With DFT-PBEsol, we obtain for Ta2MoO6 in P42/mnm a heat of formation of -2.47 eV per atom.